Relaxed structures from a DFT study of Sn on Al's site at the threading screw (c-type) dislocation in AlN (P63mc)

They can include metastable forms and reference structures, such as a clean host or a free molecule. Learned potentials proposed many of the starting structures, and made any amorphous part.

The defect in the dipole's cell (Al335N336Sn, charge -3), relaxed in r2SCAN:
672
Lattice="17.0646 -18.8737 2.4891 20.2065 18.8737 -2.4891 0 0 9.9566" pbc="T T T"
N 26.65 11.688 -1.396
N 15.897 14.311 -1.383
N 17.394 11.66 -1.337
N 20.47 11.69 -1.19
N 23.561 11.694 -1.215
N 18.917 14.41 -1.061
Al 14.24 9.894 -1.047
N 22.016 14.402 -1.01
Al 26.672 9.881 -0.859
Al 15.808 7.227 -0.836
Al 25.117 7.191 -0.753
Al 17.36 9.886 -0.772
Al 15.807 12.562 -0.838
Al 18.909 7.189 -0.656
Al 23.563 9.887 -0.68
N 20.453 17.105 -0.723
Al 17.355 4.506 -0.57
Al 23.583 4.478 -0.552
Al 22.016 7.184 -0.629
Al 20.458 9.887 -0.649
Al 18.897 12.591 -0.609
Al 25.12 12.577 -0.65
Al 20.464 4.492 -0.487
Al 22.008 12.584 -0.549
Al 17.312 15.281 -0.461
Al 20.445 15.276 -0.336
N 34.36 1.821 -0.135
N 4.911 4.5 -0.08
Al 26.517 -0.987 0.143
Al 4.894 0.88 0.131
N 7.977 4.605 0.109
Al 14.113 -0.914 0.198
Al 1.792 0.88 0.152
Al 35.94 0.875 0.235
N 9.335 2.07 0.19
Al 7.94 0.926 0.276
N 31.147 1.808 0.294
N 32.853 4.531 0.285
Al 32.783 0.807 0.439
N 9.594 7.19 0.394
Al 15.767 -3.573 0.495
Al 29.552 -1.514 0.549
Al 6.45 3.592 0.505
N 11.148 9.864 0.512
N 11.069 -4.494 0.62
N 11.158 4.496 0.59
Al 11.067 1.506 0.68
N 29.726 4.541 0.694
N 12.712 7.196 0.746
Al 28.058 -3.861 0.801
Al 12.666 -3.519 0.836
Al 7.977 6.344 0.811
Al 9.448 3.771 0.894
N 28.19 7.209 0.888
N 14.267 9.888 0.854
N 31.308 -1.962 0.985
N 12.875 1.963 1.04
Al 31.32 3.574 0.994
N 26.638 9.884 1.041
N 7.985 -4.483 1.083
N 28.135 1.883 1.08
N 26.598 4.532 1.091
N 14.285 4.553 1.088
N 15.823 7.206 1.065
N 25.079 7.202 1.144
N 17.382 9.879 1.126
N 15.859 12.555 1.053
Al 11.135 -6.28 1.201
Al 29.734 -6.322 1.226
Al 11.122 6.306 1.159
N 18.911 7.174 1.244
N 23.548 9.898 1.22
Al 9.576 -8.986 1.342
N 9.565 -1.737 1.253
N 17.35 4.472 1.33
Al 29.785 6.298 1.306
N 22.001 7.18 1.272
Al 12.68 9.005 1.292
N 20.463 9.889 1.252
N 18.932 12.6 1.29
N 25.101 12.597 1.252
N 4.91 -4.475 1.379
N 20.448 4.468 1.414
N 23.545 4.471 1.35
Al 14.237 11.71 1.426
N 22.014 12.598 1.351
N 17.395 15.322 1.433
Al 31.331 -3.679 1.502
Al 9.568 -3.618 1.539
N 25.097 1.762 1.506
Al 28.196 3.663 1.526
Al 28.225 8.985 1.484
Al 8.019 -6.3 1.576
N 6.435 -1.775 1.562
N 15.77 1.751 1.57
N 18.88 1.768 1.648
N 21.991 1.765 1.638
Al 12.709 3.687 1.556
Al 14.242 6.35 1.563
Al 26.658 6.31 1.634
Al 15.794 9.015 1.605
N 20.48 15.297 1.561
N 3.358 -1.772 1.716
Al 29.598 1.004 1.727
Al 25.107 8.985 1.726
Al 17.359 11.682 1.744
Al 26.657 11.651 1.688
Al 15.763 14.398 1.708
N 34.345 -1.738 1.76
Al 17.341 6.3 1.801
Al 23.562 6.283 1.845
Al 18.903 8.984 1.796
Al 22.007 8.984 1.837
Al 6.47 -3.61 1.948
N 20.39 -0.926 1.945
N 23.448 -0.943 1.937
Al 15.778 3.612 1.905
Al 25.126 3.586 1.912
Al 20.454 6.286 1.9
Al 20.454 11.685 1.886
Al 23.56 11.681 1.863
N 26.376 -0.964 1.981
N 17.288 -0.927 1.977
N 29.081 -0.664 2.027
N 4.903 0.928 2.036
Al 18.89 14.387 2.014
Al 3.356 -3.603 2.117
N 14.089 -0.972 2.118
N 1.797 0.923 2.051
N 7.95 0.943 2.142
Al 26.671 0.852 2.101
N 35.941 0.93 2.129
Al 18.893 3.601 2.056
Al 22.01 3.591 2.057
Al 22.011 14.373 2.068
N 18.858 -3.613 2.243
N 21.961 -3.626 2.235
Al 10.665 -0.702 2.224
Al 14.141 0.952 2.184
N 25.063 -3.656 2.344
Al 7.878 -0.883 2.257
Al 17.321 0.914 2.321
Al 20.442 0.908 2.334
Al 23.566 0.894 2.285
N 32.74 0.968 2.333
Al 20.488 17.065 2.349
N 18.868 -14.378 2.379
N 20.418 -6.304 2.424
N 15.748 -3.613 2.39
Al 1.79 -0.914 2.437
Al 4.891 -0.913 2.378
N 10.98 1.012 2.448
N 6.472 3.617 2.411
N 15.753 -14.367 2.497
N 20.423 -11.686 2.505
N 18.871 -8.991 2.531
N 21.971 -8.992 2.547
N 17.315 -6.297 2.496
N 23.526 -6.328 2.495
Al 35.915 -0.921 2.478
N 17.319 -11.684 2.552
N 23.516 -11.66 2.61
N 28.162 -3.725 2.641
Al 18.855 -1.781 2.644
Al 21.94 -1.791 2.633
N 14.211 -11.663 2.739
N 15.77 -8.994 2.657
N 25.089 -9.019 2.712
N 26.63 -6.36 2.728
N 14.21 -6.33 2.706
N 12.638 -3.674 2.741
Al 15.737 -1.763 2.724
Al 24.964 -1.814 2.708
Al 32.661 -0.964 2.652
Al 3.344 1.776 2.723
N 8.022 6.32 2.711
Al 27.931 -1.846 2.75
Al 6.431 1.783 2.805
N 9.553 3.696 2.755
Al 17.313 -15.303 2.943
Al 20.416 -15.301 2.897
N 12.651 -8.979 2.915
Al 20.419 -4.484 2.889
Al 23.517 -4.504 2.942
Al 34.369 1.739 2.925
N 31.319 3.732 2.878
N 11.092 -11.659 3.034
Al 17.324 -4.477 2.963
Al 4.902 4.48 2.996
Al 14.208 -15.309 3.137
Al 18.873 -12.603 3.069
Al 21.966 -12.594 3.099
Al 20.422 -9.893 3.117
Al 18.877 -7.186 3.072
Al 21.968 -7.187 3.079
N 11.09 -6.294 3.101
N 29.758 -6.328 3.122
Al 9.493 1.855 3.067
N 11.161 6.277 3.06
Al 15.775 -12.599 3.187
Al 17.333 -9.899 3.17
Al 23.509 -9.879 3.217
N 9.541 -8.979 3.241
Al 15.791 -7.201 3.209
Al 25.064 -7.21 3.238
Al 14.242 -4.532 3.186
Al 26.612 -4.532 3.184
Al 7.974 4.522 3.241
N 29.744 6.318 3.207
N 12.715 8.973 3.193
N 31.398 -3.781 3.311
Al 12.725 -1.951 3.323
Al 32.91 4.543 3.342
N 14.277 11.686 3.326
Al 12.679 -12.579 3.437
Al 14.234 -9.886 3.36
N 9.43 -3.721 3.407
Al 31.406 1.972 3.444
N 28.101 3.727 3.417
N 28.197 8.998 3.383
Al 26.632 -9.884 3.455
Al 12.684 -7.196 3.5
Al 28.183 -7.197 3.537
N 7.964 -6.325 3.476
N 12.675 3.53 3.453
N 14.255 6.275 3.457
N 26.616 6.333 3.534
Al 9.567 7.195 3.465
N 15.816 8.98 3.503
Al 29.784 -4.475 3.644
N 29.688 1.375 3.562
N 25.088 8.996 3.626
Al 11.13 9.9 3.591
N 17.389 11.675 3.638
N 26.644 11.674 3.588
N 15.876 14.397 3.611
Al 11.129 -9.888 3.654
Al 11.106 -4.511 3.688
Al 11.078 4.504 3.687
N 17.354 6.269 3.7
N 23.542 6.274 3.748
N 18.917 8.97 3.695
N 22.007 8.98 3.738
N 10.964 -1.363 3.814
N 15.791 3.565 3.795
N 25.08 3.571 3.821
Al 29.769 4.501 3.772
N 20.452 6.269 3.8
Al 12.669 7.203 3.834
N 20.472 11.686 3.788
N 23.56 11.697 3.764
Al 9.572 -7.206 3.861
N 6.439 -3.575 3.858
Al 14.232 9.911 3.929
N 18.942 14.394 3.917
N 3.356 -3.575 4.016
N 26.597 0.847 3.983
N 18.89 3.573 3.954
N 21.989 3.569 3.957
Al 28.222 7.198 3.96
N 22.031 14.4 3.969
N 7.91 -0.866 4.101
N 14.133 0.87 4.098
Al 28.053 1.979 4.135
Al 14.207 4.498 4.143
Al 15.783 7.203 4.14
Al 26.666 9.874 4.124
Al 15.802 12.599 4.103
Al 7.973 -4.595 4.2
Al 9.291 -2.054 4.228
N 17.312 0.879 4.214
N 20.429 0.879 4.234
N 23.531 0.868 4.189
Al 26.631 4.561 4.203
Al 25.099 7.208 4.229
Al 17.347 9.891 4.201
Sn 30.215 -0.955 4.294
N 1.835 -0.876 4.332
N 4.898 -0.878 4.276
Al 12.475 1.777 4.256
Al 18.895 7.188 4.32
Al 22.005 7.187 4.35
Al 20.453 9.886 4.329
Al 23.557 9.892 4.299
Al 25.121 12.58 4.329
N 20.532 17.104 4.253
N 36.059 -0.863 4.358
N 33.113 -0.646 4.446
Al 17.324 4.498 4.405
Al 23.559 4.487 4.428
Al 18.903 12.584 4.372
Al 22.01 12.583 4.431
Al 4.908 -4.506 4.458
N 18.879 -1.812 4.542
N 21.974 -1.82 4.533
Al 20.447 4.492 4.491
Al 17.369 15.291 4.506
N 28.152 -1.918 4.635
N 15.802 -1.82 4.618
N 25.075 -1.833 4.606
N 3.385 1.808 4.622
Al 15.717 1.809 4.591
Al 25.123 1.782 4.595
Al 20.465 15.274 4.638
Al 6.44 -1.81 4.7
N 6.519 1.805 4.705
Al 18.875 1.808 4.717
Al 22.003 1.799 4.712
N 17.315 -15.266 4.841
N 20.426 -15.267 4.797
N 20.426 -4.506 4.789
N 23.539 -4.523 4.844
Al 3.364 -1.812 4.801
Al 34.451 -1.761 4.813
N 34.479 1.906 4.814
N 17.325 -4.506 4.862
N 9.698 1.852 4.925
N 4.937 4.492 4.898
N 14.199 -15.258 5.026
N 18.876 -12.583 4.968
N 21.982 -12.578 4.999
N 20.43 -9.891 5.018
N 18.877 -7.198 4.971
N 21.982 -7.2 4.979
Al 20.438 -0.884 5.026
Al 23.537 -0.886 5.031
Al 26.697 -0.922 5.047
N 15.766 -12.572 5.085
N 17.328 -9.895 5.069
N 23.535 -9.887 5.115
N 15.787 -7.222 5.107
N 25.095 -7.221 5.134
N 14.266 -4.61 5.081
N 26.664 -4.544 5.074
Al 17.348 -0.878 5.05
Al 1.818 0.881 5.128
Al 4.934 0.877 5.118
N 8.055 4.506 5.13
N 12.918 -2.072 5.154
Al 14.31 -0.92 5.226
Al 8.127 0.92 5.205
Al 35.984 0.882 5.2
N 32.906 4.617 5.243
Al 17.293 -17.103 5.258
N 12.666 -12.522 5.329
N 14.216 -9.868 5.258
Al 18.888 -3.577 5.322
Al 21.989 -3.586 5.31
N 31.498 2.061 5.287
N 26.665 -9.897 5.353
N 12.653 -7.198 5.402
N 28.234 -7.207 5.432
Al 25.095 -3.597 5.423
Al 32.967 0.945 5.417
N 9.606 7.178 5.362
Al 18.868 -14.402 5.457
Al 20.433 -6.28 5.503
Al 15.793 -3.59 5.456
Al 6.476 3.575 5.499
N 11.15 9.854 5.487
Al 15.767 -14.402 5.572
Al 17.333 -11.699 5.629
Al 20.423 -11.693 5.584
N 11.098 -9.875 5.554
Al 18.883 -8.987 5.608
Al 21.974 -8.981 5.628
Al 17.341 -6.284 5.57
Al 23.534 -6.288 5.579
N 11.095 -4.499 5.585
N 29.842 -4.449 5.563
N 11.179 4.497 5.58
Al 23.511 -11.676 5.698
Al 15.8 -8.999 5.737
Al 28.2 -3.537 5.708
Al 11.193 -1.49 5.66
N 29.745 4.529 5.681
N 12.708 7.183 5.731
Al 14.244 -11.669 5.815
Al 25.08 -8.992 5.791
N 9.544 -7.193 5.762
Al 14.271 -6.343 5.8
Al 26.64 -6.299 5.796
Al 29.815 1.352 5.846
Al 9.581 3.53 5.814
Al 8.017 6.289 5.782
N 14.265 9.874 5.828
Al 12.803 -3.765 5.871
N 28.19 7.219 5.861
Al 12.683 -8.991 5.993
N 9.387 -1.958 6.038
N 28.028 1.941 5.978
Al 31.424 3.725 6.027
N 14.273 4.488 6.025
N 15.817 7.186 6.035
N 26.648 9.906 6.023
N 15.864 12.518 5.999
Al 11.13 -11.678 6.117
N 7.976 -4.548 6.104
N 26.61 4.549 6.102
Al 11.119 6.287 6.149
N 25.082 7.212 6.128
N 17.382 9.866 6.099
Al 11.134 -6.299 6.167
Al 29.753 -6.235 6.178
N 12.691 1.747 6.195
N 18.912 7.172 6.22
N 20.464 9.888 6.231
N 23.55 9.904 6.199
N 25.11 12.609 6.228
Al 9.578 -8.992 6.318
N 17.35 4.476 6.308
N 23.55 4.468 6.329
Al 29.782 6.308 6.273
N 22.004 7.181 6.251
Al 12.68 8.992 6.27
N 18.929 12.594 6.273
N 22.016 12.602 6.33
N 4.915 -4.471 6.357
N 20.452 4.468 6.392
Al 14.24 11.685 6.4
N 17.387 15.305 6.402
N 25.117 1.734 6.504
N 15.818 1.778 6.495
Al 12.688 3.628 6.485
Al 14.237 6.308 6.517
Al 28.23 8.996 6.462
N 20.478 15.3 6.536
Al 8.016 -6.341 6.579
Al 9.551 -3.676 6.56
Al 31.4 -3.518 6.567
N 6.495 -1.746 6.596
N 18.898 1.771 6.619
N 22.004 1.762 6.616
Al 28.202 3.658 6.553
Al 26.662 6.327 6.624
Al 15.792 8.997 6.577
N 3.397 -1.769 6.702
N 34.598 -1.762 6.702
Al 25.113 8.998 6.707
Al 17.363 11.658 6.722
Al 26.679 11.685 6.666
Al 15.842 14.279 6.71
Al 17.342 6.299 6.778
Al 23.567 6.283 6.824
Al 18.906 8.979 6.774
Al 22.011 8.985 6.815
Al 23.567 11.689 6.841
Al 6.481 -3.605 6.928
N 31.648 -1.725 6.891
N 20.435 -0.925 6.925
N 23.541 -0.939 6.922
Al 15.785 3.616 6.881
Al 25.132 3.579 6.887
Al 20.457 6.286 6.877
Al 20.457 11.685 6.866
N 26.736 -1.021 6.974
N 17.341 -0.926 6.955
N 1.833 0.926 7.031
N 4.951 0.93 7.014
Al 18.898 3.602 7.03
Al 22.015 3.59 7.036
Al 18.894 14.385 6.995
Al 22.015 14.379 7.046
Al 3.369 -3.601 7.099
N 14.305 -0.933 7.089
Al 26.739 0.883 7.1
N 35.997 0.938 7.114
N 8.156 0.975 7.127
N 17.339 -17.054 7.157
N 18.878 -3.612 7.222
N 21.984 -3.624 7.208
Al 8.122 -0.947 7.198
Al 30.292 -0.546 7.201
Al 11.564 0.745 7.171
Al 14.363 0.895 7.195
N 25.095 -3.654 7.316
Al 17.359 0.916 7.295
Al 20.458 0.909 7.313
Al 23.579 0.898 7.278
N 32.916 1.029 7.303
Al 20.472 17.062 7.34
N 18.886 -14.374 7.357
N 20.429 -6.303 7.403
N 15.773 -3.615 7.361
N 11.29 -0.973 7.406
Al 1.842 -0.91 7.42
Al 4.943 -0.911 7.361
Al 33.127 -0.823 7.402
N 6.493 3.612 7.395
N 15.785 -14.336 7.47
N 17.332 -11.673 7.529
N 20.436 -11.688 7.484
N 18.879 -8.99 7.509
N 21.983 -8.998 7.527
N 17.325 -6.298 7.471
N 23.537 -6.321 7.478
Al 36.051 -0.91 7.466
N 23.542 -11.69 7.593
N 15.779 -8.982 7.637
N 28.206 -3.724 7.618
Al 18.892 -1.78 7.625
Al 21.994 -1.79 7.607
Al 25.113 -1.796 7.633
N 14.23 -11.633 7.714
N 25.095 -9.025 7.686
N 26.644 -6.373 7.682
N 14.226 -6.314 7.7
N 12.697 -3.684 7.729
Al 15.814 -1.779 7.744
Al 3.376 1.779 7.698
Al 6.504 1.765 7.741
N 9.608 3.678 7.719
N 8.032 6.325 7.674
N 29.801 1.203 7.773
N 9.592 8.962 7.841
Al 17.329 -15.295 7.916
Al 20.433 -15.301 7.873
N 12.653 -8.968 7.893
Al 17.34 -4.48 7.938
Al 20.436 -4.482 7.867
Al 23.536 -4.491 7.927
Al 34.445 1.814 7.921
N 31.353 3.72 7.915
Al 18.882 -12.6 8.046
N 11.097 -11.645 8.018
Al 18.886 -7.185 8.05
Al 12.756 -1.836 8.024
Al 4.915 4.472 7.977
Al 14.246 -15.255 8.102
Al 21.978 -12.602 8.079
Al 17.34 -9.891 8.149
Al 20.43 -9.895 8.096
Al 21.978 -7.189 8.057
N 29.769 -6.352 8.071
N 11.093 -6.266 8.068
Al 26.624 -4.552 8.125
N 11.164 6.292 8.052
Al 15.789 -12.578 8.163
Al 23.522 -9.897 8.191
N 9.544 -8.959 8.22
Al 15.802 -7.193 8.196
Al 25.074 -7.215 8.207
Al 14.272 -4.513 8.213
Al 28.139 -1.984 8.186
Al 8.001 4.532 8.17
N 29.746 6.317 8.171
N 12.718 8.972 8.171
Al 14.242 -9.866 8.34
Al 31.363 1.886 8.325
Al 9.515 1.958 8.312
N 14.28 11.659 8.306
Al 12.707 -12.528 8.42
Al 26.634 -9.898 8.428
N 31.415 -3.834 8.439
N 28.192 3.6 8.441
N 12.826 3.726 8.356
Al 32.933 4.541 8.354
N 14.297 6.326 8.418
Al 9.566 7.189 8.449
N 28.199 8.995 8.361
Al 12.686 -7.183 8.474
Al 28.185 -7.211 8.505
N 8.002 -6.266 8.473
N 9.58 -3.515 8.459
N 26.643 6.299 8.519
N 15.831 8.987 8.478
Al 11.129 -9.873 8.635
Al 29.759 -4.558 8.635
Al 11.147 4.511 8.645
N 25.098 8.989 8.604
Al 11.122 9.87 8.571
Al 11.177 -4.489 8.683
N 29.769 -1.313 8.714
N 17.369 6.275 8.681
N 23.554 6.267 8.724
N 18.926 8.968 8.674
N 22.011 8.978 8.716
N 6.465 -3.56 8.819
N 11.282 1.384 8.781
N 15.822 3.577 8.791
N 25.102 3.552 8.783
Al 29.796 4.515 8.758
N 20.463 6.268 8.778
Al 12.686 7.208 8.802
Al 9.587 -7.185 8.852
N 18.91 3.572 8.93
N 22.005 3.567 8.935
Al 28.23 7.194 8.945
N 3.367 -3.572 8.997
Al 31.512 -2.01 9.028
N 26.713 0.816 9.004
N 14.342 0.874 9.043
N 8.125 -0.864 9.114
Al 28.4 1.772 9.105
Al 14.286 4.6 9.141
Al 8.051 -4.486 9.158
N 17.365 0.88 9.195
N 20.451 0.878 9.213
N 23.561 0.867 9.174
Al 12.96 2.061 9.183
Al 26.68 4.495 9.161
Al 9.781 -1.769 9.281
N 1.83 -0.88 9.318
N 4.944 -0.876 9.253
N 32.994 -0.804 9.261
Al 4.932 -4.493 9.434
N 36.008 -0.878 9.366
N 24.991 -1.867 9.515
N 18.847 -1.811 9.524
N 21.941 -1.826 9.501
Al 6.539 -1.803 9.616
N 15.719 -1.804 9.646
N 3.352 1.808 9.597
N 6.44 1.82 9.637
Al 15.819 1.815 9.629
Al 25.188 1.775 9.563
Al 18.909 1.81 9.704
Al 22.026 1.798 9.694
N 17.332 -15.255 9.818
N 20.441 -15.265 9.773
N 17.297 -4.497 9.84
N 20.409 -4.506 9.767
N 23.513 -4.532 9.825
Al 3.385 -1.809 9.774
Al 34.407 -1.794 9.817
N 18.879 -12.577 9.947
N 12.537 -1.847 9.883
N 14.233 -15.218 10.005
N 21.985 -12.586 9.979
N 17.322 -9.882 10.048
N 20.424 -9.891 9.996
N 18.864 -7.192 9.95
N 21.968 -7.205 9.956
N 26.553 -4.698 10.015
N 27.823 -2.221 10.002
Al 17.306 -0.875 10.04
Al 20.415 -0.886 10.002
Al 23.498 -0.9 9.993
N 15.773 -12.555 10.064
N 23.523 -9.902 10.088
N 25.061 -7.269 10.106
N 15.761 -7.19 10.092
N 14.184 -4.507 10.103
Al 17.33 -17.089 10.235
N 14.211 -9.86 10.238
N 12.671 -12.524 10.318
Al 18.87 -3.576 10.299
Al 21.972 -3.587 10.289
Al 18.882 -14.397 10.435
N 28.209 -7.253 10.41
N 12.638 -7.185 10.371
Al 25.077 -3.617 10.392
N 11.096 -9.869 10.532
Al 20.424 -6.279 10.481
N 29.738 -4.603 10.51
Al 15.792 -14.377 10.553
Al 17.336 -11.686 10.609
Al 20.426 -11.693 10.562
Al 18.88 -8.982 10.588
Al 21.97 -8.985 10.603
Al 17.329 -6.274 10.553
Al 23.522 -6.299 10.55
Al 23.513 -11.684 10.667
Al 15.789 -8.98 10.717
N 9.546 -7.184 10.748
Al 14.247 -11.662 10.799
Al 25.064 -9.021 10.769
Al 26.591 -6.388 10.787
Al 14.229 -6.287 10.772
Al 12.68 -8.978 10.971
Al 11.13 -11.674 11.092
N 17.301 -17.062 12.137
